Simulation summary

crystal & space group & functional & mean Fermi velocity [10⁵ m/s] \\
\hline
NiCu & P-6m2 & DFT (PBE) & 3.589 \\